Calculated properties

According to HSE06 hybrid DFT, Cd3TeS2 (space group Cmc21) has a magnetic moment per atom of 0.00 μB per atom.

At the r2SCAN+rVV10 level, orthorhombic InCdAgSe3 (space group #20) shows a formation enthalpy of -0.57 eV per atom.

According to a search for surface states (r2SCAN), tetragonal Ga2BeS4 (space group #121) has a computed in-gap extent of unoccupied surface states below the bulk CBM of 0.00 eV, a computed energy by which filled surface states extend into the bandgap of 0.18 eV and a computed energy range of the band gap covered by surface states of 0.18 eV.

According to DFT-LDA, orthorhombic InCu2Mg6 (space group #71) has an average volume per atom of 18.8 Å^3/atom.

At the r2SCAN meta-GGA level, CeNiB4 (space group I4/mmm) shows a mass density of 6.50 g/cm³, a formation energy ΔEcp relative to the most competing phases of -16 meV/atom, an atomization energy per atom of 6.18 eV per atom and a DOS at the Fermi level of 0.69 per eV per atom.

At the r2SCAN, with faces that a learned potential relaxed and DFT didn't level, hexagonal In3Ir2Sc3 (space group #189) shows an E_form of a 5 nm particle from MLFF-relaxed slabs not re-relaxed in DFT of -0.514 eV per atom.

According to r2SCAN+U+rVV10, orthorhombic Ni2K3O4 (space group #63) (remark: the magnetic order is undecided) has a maximum local magnetic moment of 0.76 μB, a magnetisation μ0M of 0.08 T and an energy by which FM order is favored over the best competing order of 0.0 meV per magnetic atom.

At the a hydrogen-like model (on r2SCAN+rVV10's band mass) level, a Na interstitial defect (Na(i)) in orthorhombic GaAgTeSe (space group #24) (remark: a hydrogen-like estimate) shows a HSE06 donor ionization energy of 0.01 eV and a HSE06 depth of the defect's deepest level from the nearer band edge of 0.01 eV.